First-principles data

With r²SCAN, we obtain for a (001)-oriented B1 RbCl surface (16.7 Å film) an average nearest-neighbour interatomic distance of 3.286 Å, a slab thickness d between the centres of the outermost atoms of 13.19 Å and a shortest interatomic distance d_min of 3.275 Å.
With LDA, we obtain for Ti3C2Si MAX phase an electronic DOS in a window of about ±0.4 eV centered on the Fermi energy of 0.312 states/eV per atom.
Calculations on Co substituting for Fe in Heusler TiFe2Sn (Fm-3m) (25% Co) with GGA-PBEsol yield an a of 5.973 Å, an average distance from the dopant site to its 8 nearest neighbors of 2.586 Å and a relative variation of the volume per atom of 0.624 %.
Calculations on the (11-20) surface of NiAs-type TiAs (P63/mmc) (3.6 Å film) with GGA-PBEsol yield an average nearest-neighbour interatomic distance of 2.480 Å, a slab thickness d between the centres of the outermost atoms of 2.372 Å and a shortest interatomic distance d_min of 2.480 Å.